At the HSE06-D3(BJ)//r2SCAN+rVV10 level, the reaction O-H* + SiMe3(OEt) → O-SiMe3* + EtOH (first ligand exchange) on amorphous SiO2 with 4.1 OH per nm² (1.45 nm² cell) (remark: r2SCAN+rVV10 missed its lab check on barriers; one patch of a glass that a learned potential made) shows a ΔE‡ (from the adsorbed state) of 1.36 eV, a transition state energy with respect to the isolated reactants of 0.27 eV and a reverse activation energy from the adsorbed products of 1.51 eV.

According to HSE06-D3(BJ)//r2SCAN+rVV10, the etch step (*Si)(*SiH)SiF2 + HCl(g) → (*Si)SiClF2 + *SiH2 (HCl breaking the Si-Si chain bond; once the site has reacted with 1 HF) on H-Si(110) surface with each top Si atom singly terminated (periodic slab with a lateral area of 1.25 nm²) (remark: r2SCAN+rVV10 missed its lab check on barriers) has a barrier height ΔE‡ above the adsorbed pre-reaction complex of 1.44 eV, a barrier height relative to the separated reactants of 1.21 eV and a ΔE‡_rev of 1.21 eV.

According to r2SCAN+rVV10, the etch step HCl(g) → Cl (on 1 Al) + H (on 1 O) (HCl splitting its H-Cl bond, starting over Al and O) on unterminated a-Al$_2$O$_3$ slab (periodic slab with a lateral area of 1.11 nm²) (remark: not checked against measurements; no saddle was found; one patch of a glass that a learned potential made; the barrier from the intact adsorbed state is unknown) has an activation energy barrier with the start of the path taken as zero of 0.00 eV.

According to r2SCAN+rVV10, the reaction GeCl2(g) → GeCl2* (addition to dangling bonds; the Ge atom bridges the two sites) at the two atoms of one dimer (bare Ge and bare Ge) on otherwise H-covered Si(001)-2×1 (2.36 nm² cell) (remark: this method missed its lab check on barriers; no saddle was found; the barrier from the intact adsorbed state is unknown) has an E$_{act}$, measured from the start of the reaction coordinate of 0.00 eV.